Calculations on Cu2Cd2N [P4/mmm] with AM05 (remark: doubtful: it relaxed to a cell whose proportions differ from the given one's by over 8%) yield a calculated energy gap of 0.0 eV.
With PBE, we obtain for GaN$_2$Y [Pmc2$_1$, No. 26] a calculated energy gap of 1.2 eV.
Calculations on a sheet of Ge$_2$SSe (+2.4% biaxial strain in its plane) with HSE06@PBE yield a calculated energy gap of 1.9 eV.
Calculations on glaserite-type Cr$_2$K$_3$NaO$_8$ (at 3 GPa) with revPBE yield a calculated energy gap of 2.9 eV.